formula  space group  theory  calculated optical absorption onset relative to E$_{g}$ [eV]  direct absorption onset at α = 10 μm⁻¹ [eV]  α at 589 nm (direct transitions only) [per μm]  photovoltaic efficiency limit of a 0.5 μm film from direct optical transitions [%]
KMnVBr6  C2/c  r2SCAN+U+rVV10 shifted to the HSE06 gap  0.13  4.48  0.00  12.8
strontium cobaltate (SrCoO$_{3}$)  C222$_{1}$  r2SCAN+U shifted to the HSE06 gap  0.10  2.48  0.00  15.2